Calculated properties

[r2SCAN+rVV10 with HSE06 band edges] tetragonal zirconia-type hafnium oxide (001) with a titanium aluminide (101) overlayer: electron Schottky barrier = 1.22 eV
[r2SCAN+rVV10] cubic BaMoO₃(111) deposited on hexagonal perovskite Ba₅Nb₄O₁₅(0001) (remark: this method failed a lab check: work of separation): W_sep = 3.22 J/m2
[r2SCAN+rVV10 with HSE06 band edges] C49 zirconium disilicide (001)/orthorhombic indium monosulfide (010) Schottky contact, fit 3 (remark: this method failed a lab check: a barrier's change between two metals on one substrate): electron Schottky barrier = 0.804 eV, hole Schottky barrier = 1.08 eV
[r2SCAN] Ba3GaO5 in I4/mcm: ρ = 6.02 g cm⁻³, decomposition energy ΔEd (compound minus competing phases) = 57 meV atom⁻¹, cohesion energy = 5.09 eV atom⁻¹, N(EF) = 0.58 per eV per atom
[r2SCAN+rVV10] monoclinic gallium oxide (100) deposited on cubic zinc gallate (100): W_sep = 1.25 J/m2, minimum distance across the interface d_min = 1.85 Å, interface dipole Δ = 0.476 eV
[r2SCAN+rVV10] P21/m TaS3(10-2) on P63/mmc PtSb(10-10): W_sep = 0.229 J/m2, minimum distance across the interface d_min = 2.52 Å, V_CPD = 0.626 eV
[r2SCAN+rVV10 with HSE06 band edges] Fm-3m TiN(100) on Fm-3m CaF2(110), fit 2 (remark: this method failed a lab check: a barrier's change between two metals on one substrate): electron Schottky barrier = 2.30 eV, hole Schottky barrier = 7.19 eV
[HSE06 with r2SCAN's spin-orbit shift] bilayer with gallium(II) sulfide on top of MoTeS: theoretical energy gap of MoTeS = 1.49 eV, theoretical energy gap of GaS = 3.30 eV
[r2SCAN+rVV10] Sb(0001) on SrSnO3(001) (orthorhombic perovskite structure): interfacial spacing d = 1.78 Å
[a dielectric-dependent hybrid + spin-orbit coupling] PbSn0.5Ti0.5O3/SrSn0.5Ti0.5O3 on PbSn0.5Ti0.5O3(001): hole barrier from PbSn₀.₅Ti₀.₅O₃ into SrSn₀.₅Ti₀.₅O₃ = 0.987 eV, theoretical energy gap of PbSn₀.₅Ti₀.₅O₃ = 3.30 eV, theoretical energy gap of SrSn₀.₅Ti₀.₅O₃ = 5.13 eV
[r2SCAN+rVV10 with HSE06 band edges] trigonal zirconium disulfide (0001) with a monoclinic Ba₂Bi₂O₅(100) overlayer: hole barrier from Ba₂Bi₂O₅ into ZrS₂ = -0.423 eV, electron barrier from ZrS₂ into Ba₂Bi₂O₅ = 0.634 eV
[r2SCAN+rVV10] P-3m1 Ti2O(01-11) on F-43m CuCl(110): minimum distance across the interface d_min = 2.48 Å, interface dipole Δ = -1.39 eV
[HSE06 + spin-orbit coupling] Ge₀.₃₁₂₅Si₀.₆₈₇₅/Ge₀.₉₃₇₅Si₀.₀₆₂₅ heterostructure, pseudomorphic on Si(001): electron barrier from Ge0.3125Si0.6875 into Ge0.9375Si0.0625 = 0.258 eV, hole barrier from Ge0.3125Si0.6875 into Ge0.9375Si0.0625 = -0.655 eV, theoretical energy gap of Ge0.3125Si0.6875 = 0.896 eV, theoretical energy gap of Ge0.9375Si0.0625 = 0.498 eV
[r2SCAN+rVV10 with HSE06 band edges] α-MoB(001)/cubic indium arsenide (100) Schottky contact (remark: this method failed a lab check: a barrier's change between two metals on one substrate): electron Schottky barrier = -0.242 eV, hole Schottky barrier = 0.532 eV
[r2SCAN+rVV10] cubic FeCo(110) deposited on tetragonal tin dioxide (100) (remark: this method failed a lab check: work of separation): W_sep = 2.45 J/m2
[r2SCAN+rVV10] beryllium oxide (101̄0) with an AgMg(110) overlayer: interfacial spacing d = 2.27 Å
[r2SCAN+rVV10] tetragonal iron platinum (101) deposited on hexagonal ruthenium(0001): W_sep = 4.96 J/m2, minimum distance across the interface d_min = 2.65 Å, V_CPD = -0.351 eV
[r2SCAN+rVV10] rhombohedral arsenic(0001) deposited on rock-salt potassium fluoride (100), fit 2 (remark: this method failed a lab check: work of separation): W_sep = 0.191 J/m2
[r2SCAN] AlTb₃ in Pm3̄m: bulk modulus B = 51 GPa
[r2SCAN+rVV10 with HSE06 band edges] P21/m In6S7(001) on R-3m TlSbTe2(0001): hole barrier from In₆S₇ into TlSbTe₂ = -0.757 eV, electron barrier from TlSbTe₂ into In₆S₇ = -0.163 eV
[r2SCAN+rVV10] orthorhombic barium carbonate (001) deposited on hexagonal molybdenum ditelluride (0001): W_sep = 0.257 J/m2, minimum distance across the interface d_min = 3.44 Å, interface dipole Δ = -0.436 eV
[r2SCAN+rVV10 with HSE06 band edges] rock-salt neodymium monosulfide (100)/orthorhombic germanium selenide (001) Schottky contact (remark: this method failed a lab check: a barrier's change between two metals on one substrate; 4f levels left out): electron Schottky barrier = 0.715 eV, hole Schottky barrier = 0.616 eV
[r2SCAN+rVV10] Pm-3m AuZn(100) on Fm-3m PbS(100) (remark: this method failed a lab check: work of separation): W_sep = 0.973 J/m2
[HSE06 with r2SCAN's spin-orbit shift] bilayer with WSSe on top of zirconium diselenide: theoretical energy gap of ZrSe₂ = 1.08 eV, theoretical energy gap of WSSe = 1.90 eV
[r2SCAN+rVV10 with HSE06 band edges] orthorhombic ruthenium diarsenide (101) with a cubic MgRh₂O₄(100) overlayer: hole barrier from MgRh₂O₄ into RuAs₂ = -0.591 eV, electron barrier from RuAs₂ into MgRh₂O₄ = 1.53 eV
[r2SCAN+rVV10] tetragonal Sr₄As₂O(101) deposited on titanium dioxide (100) (P4₂/mnm), fit 2: W_sep = 1.07 J/m2, minimum distance across the interface d_min = 2.38 Å, interface dipole Δ = -2.70 eV
[r2SCAN+rVV10 with HSE06 band edges] tetragonal copper gallium diselenide (110) with a tetragonal AlInP₂(100) [zincblende (110)] overlayer: hole barrier from AlInP₂ into CuGaSe₂ = -0.207 eV, electron barrier from CuGaSe₂ into AlInP₂ = 0.616 eV
[r2SCAN+rVV10] cubic vanadium dihydride (111) deposited on cubic gallium arsenide (111)B: minimum distance across the interface d_min = 2.15 Å, interface dipole Δ = -1.16 eV
[r2SCAN+rVV10] hexagonal ScAl₃C₃(0001) deposited on hexagonal gallium nitride (112̄0): W_sep = 1.93 J/m2, minimum distance across the interface d_min = 2.09 Å, interface dipole Δ = -2.01 eV
[r2SCAN] AlB2-type ZrB2 in P6/mmm: energy released on reaction with solid magnesium = 0.00 eV per Mg atom, relative mass increase Δm/m0 for the first Mg uptake step = 0.0 %
[r2SCAN+rVV10 with HSE06 band edges] orthorhombic BaPdS₂(010) with a trigonal magnesium bromide (0001) overlayer: hole barrier from MgBr₂ into BaPdS₂ = -3.72 eV, electron barrier from BaPdS₂ into MgBr₂ = 0.536 eV
[r2SCAN+rVV10] bcc sodium(110) deposited on hexagonal zirconium(101̄1): W_sep = 1.31 J/m2, minimum distance across the interface d_min = 3.30 Å, V_CPD = -0.947 eV